## alpha-gallium mononitride, iron at the gallium position neighboring oxygen at the nitrogen position, charge 0, spin 2, about Cs symmetry, nucleus: Ga with 4 N at 1.92 to 1.96 Å, 3.12 Å from the atom with the most spin, mean of 2 alike
DD-PBE0 on HSE06 geometries results
quadrupole coupling eQVzz/h of ⁶⁹Ga: -5.59 MHz
net spin on the atom (in its Voronoi cell): 0.008 electrons